Calculated properties

Y2CoC4 (Ibam); DFT (r2SCAN); magnetic moment 0.11 μB per atom
LaNiSn (Pnma); DFT (r2SCAN); reflectance (450 nm) 49 %; reflectance (550 nm) 47 %; reflectance (633 nm) 46 %; reflectance (650 nm) 47 %
C14H14N4O3 (P-1); r²SCAN+rVV10; mean Bader basin volume (C) 9.8 Å³; mean Bader basin volume (H) 6.2 Å³; mean Bader basin volume (O) 15.1 Å³; mean Bader basin volume (N) 11.5 Å³
Ni12AlSi3 (P4/mmm); DFT (r2SCAN); magnetisation 0.11 T; spin polarisation at Fermi level -73 %